Calculated properties

DFT (r2SCAN) gives the O(i)–Li(i) center in diamond cubic Si (charge state +1) (remark: such values missed their lab check; one k-point can split like atoms by about 0.3 eV; the frozen core may make Si's shifts 10 to 20% too large) a Si 2p binding energy shift relative to defect-free bulk in the initial-state approximation (single atom 1.9 Å from the defect centre) of 0.85 eV, a Si 2p binding energy shift relative to defect-free bulk in the initial-state approximation (single atom 2.1 Å from the defect centre) of 0.77 eV, a Si 2p binding energy shift relative to defect-free bulk in the initial-state approximation (single atom 2.6 Å from the defect centre) of 0.30 eV, an average change in silicon 2p binding energy from its perfect-crystal value for 2 atoms 2.8 Å from the defect center (initial-state approximation) of 0.24 eV, an average change in silicon 2p binding energy from its perfect-crystal value for 2 atoms 3.1 Å from the defect center (initial-state approximation) of 0.55 eV and an average change in silicon 2p binding energy from its perfect-crystal value for 2 atoms 3.2 Å from the defect center (initial-state approximation) of 0.50 eV.